| formula | symmetry | case | functional | result |
|---|---|---|---|---|
| rhombohedral BaTiO3 | - | iridium substitutional on titanium (IrTi) | DD-RSH-CAM | d_min(Ir–O), q = +4 1.84 Å; off-centre displacement of the Ir atom at charge +4 0.13 Å; d_min(Ir–O), q = +3 1.86 Å; off-centre displacement of the Ir atom at charge +3 0.17 Å; d_min(Ir–O), q = +2 1.88 Å; off-centre displacement of the Ir atom at charge +2 0.21 Å |
| ZrSiO4 | I41/amd | Ir on Si's site | hybrid DFT (HSE06) | d_min(Ir–O), q = +3 1.73 Å; off-centre displacement of the Ir atom at charge +3 0.26 Å; d_min(Ir–O), q = +2 1.74 Å; off-centre displacement of the Ir atom at charge +2 0.29 Å; d_min(Ir–O), q = +1 1.80 Å; off-centre displacement of the Ir atom at charge +1 0.00 Å |
| tetragonal PbTiO3 | - | iridium substitutional on lead (IrPb) | DFT (r2SCAN) | d_min(Ir–O), q = 0 1.97 Å; off-centre displacement of the Ir atom at charge 0 1.45 Å; d_min(Ir–O), q = -1 2.04 Å; off-centre displacement of the Ir atom at charge -1 1.58 Å |
| Pb2ZrTiO6 | R3m | iridium substitutional on titanium (IrTi) | hybrid DFT (HSE06) | d_min(Ir–O), q = -5 1.99 Å; off-centre displacement of the Ir atom at charge -5 1.25 Å |